InxGa1−xAs (x = 0.3125)/InxGa1−xAs (x = 0.1875), strained to In0.3125Ga0.6875As (001)
functional: HSE06 + SOC
electron barrier from In0.3125Ga0.6875As into In0.1875Ga0.8125As: 0.0911 eV
hole barrier from In0.3125Ga0.6875As into In0.1875Ga0.8125As: -0.0196 eV
calculated Eg(In0.3125Ga0.6875As): 0.793 eV
calculated Eg(In0.1875Ga0.8125As): 0.865 eV

YPd3(110) [Pm-3m]/ZnSiAs2(101) [I-42d] interface
functional: r²SCAN+rVV10
minimum interfacial distance: 2.36 Å
dipole-induced potential shift at the interface: -0.673 eV

Sc3InN(111) [Pm-3m]/TlF(001) [Pbcm] interface
functional: r²SCAN+rVV10
minimum interfacial distance: 1.95 Å
dipole-induced potential shift at the interface: 0.732 eV

ScS(100) [Fm-3m]/CaF2(110) [Fm-3m] interface
functional: r²SCAN+rVV10
minimum interfacial distance: 2.31 Å
dipole-induced potential shift at the interface: 1.72 eV

Si(100) [Fd-3m] covered by Pb(100) [Fm-3m]
functional: r²SCAN+rVV10 with HSE06 band edges
remark: this method failed a lab check: a barrier's change between two metals on one substrate
electron barrier height: 0.678 eV
hole barrier height: 0.437 eV
measured: Pb on Si: Schottky barrier for electrons 0.79 eV (single crystal, (111) face, n-type, vacuum-cleaved surface, capacitance-voltage), Schottky barrier for holes 0.55 eV (300 K)

CoTe in P63/mmc, No. 194
functional: DFT (r2SCAN)
heat of formation: -0.04 eV atom⁻¹
measured: formation enthalpy -37.6 kJ/mol (NiAs type, 298 K)

Pt(111) [Fm-3m]/Bi2Se3(0001) [R-3m] interface
functional: r²SCAN+rVV10
minimum interfacial distance: 2.41 Å
dipole-induced potential shift at the interface: 0.837 eV

Pm-3n Nb3Pt(100) on R-3m B6O(01-12)
functional: r²SCAN+rVV10 with HSE06 band edges
remark: this method failed a lab check: a barrier's change between two metals on one substrate
electron barrier height: 0.945 eV
hole barrier height: 1.86 eV

bilayer CuBiP2Se6 (space group 148)
functional: r²SCAN+rVV10
remark: this method failed a lab check: work of separation
interfacial work of separation: 0.265 J m-2

P4/nmm CaHCl(001) on Fm-3m CaO(100)
functional: r²SCAN+rVV10
separation work: 0.259 J m-2
minimum interfacial distance: 3.23 Å
dipole-induced potential shift at the interface: -0.193 eV

SrMnO3(100) [Pm-3m]/Ba4As2O(001) [I4/mmm] heterointerface
functional: r²SCAN+rVV10 with HSE06 band edges
hole barrier from SrMnO3 into Ba4As2O: -1.99 eV
electron barrier from Ba4As2O into SrMnO3: -1.17 eV

MgI2(0001) [P-3m1]/BaMoO4(101) [I41/a] heterointerface, fit 2
functional: r²SCAN+rVV10 with HSE06 band edges
hole barrier from MgI2 into BaMoO4: 0.154 eV
electron barrier from BaMoO4 into MgI2: -1.23 eV